DFT results

r2SCAN ΔSCF run on monoclinic ZrO2(010) sandwiched between TiN(001) electrodes with an excess of 5.5 O atoms/nm², Zr atom (bonded to 6 O at 1.95 to 2.18 Å; 3.1 Å into the monoclinic ZrO2(010) from the electrode's outer plane) in a stack (remark: atoms' shifts narrowly missed their lab check; one small model of the interface; a final state screened by an electron from the metal, up to 1 eV under the poorly screened one; the oxide's binding energies are probably too high) finished: offset of the solid's Fermi-referenced Zr 3d binding energy from the vacuum-referenced Zr 3d ionization energy of gaseous ZrF4 = -9.34 eV
LAK ΔSCF on r2SCAN geometries run on orthorhombic Hf0.5Zr0.5O2 between TiN(111) electrodes with 5.6 more O per nm², Zr atom (bonded to 6 O at 2.06 to 2.38 Å; 2.1 Å from the defect's centre; 2.8 Å into the orthorhombic Hf0.5Zr0.5O2 from the electrode's outer plane that the polarization points away from) at an O vacancy (3.8 Å into the orthorhombic Hf0.5Zr0.5O2 from the electrode's outer plane that the polarization points away from) in a stack (remark: atoms' shifts narrowly missed their lab check; one small model of the interface; the oxide has a head-to-head domain wall; a final state screened by an electron from the metal, up to 1 eV under the poorly screened one; the oxide's binding energies are probably too high) finished: offset of the solid's Fermi-referenced Zr 3d binding energy from the vacuum-referenced Zr 3d ionization energy of gaseous ZrF4 = -9.31 eV